Computed values

crystal; system; method; remark; result
missing oxygen atom with 2 added hydrogen atoms near the interface of o-Hf0.5Zr0.5O2(100) on a-Al2O3; in the amorphous Al2O3, 0.7 Å away from interface 1; DFT (r2SCAN); "one site in one model; the same calculation in HSE06 missed its lab check"; trap energy above the o-Hf0.5Zr0.5O2 valence band maximum, +2/0 transition 3.03 eV
missing oxygen atom with 2 added hydrogen atoms near the interface of o-Hf0.5Zr0.5O2(100) on a-SiO2; d = 3.0 Å from interface 1, in the o-Hf0.5Zr0.5O2 region; hybrid DFT (HSE06); "one site in one model; a metastable level; this method missed its lab check"; "trap energy above the o-Hf0.5Zr0.5O2 valence band maximum, +2/+1 transition 4.80 eV; trap energy above the o-Hf0.5Zr0.5O2 valence band maximum, +1/0 transition 2.36 eV"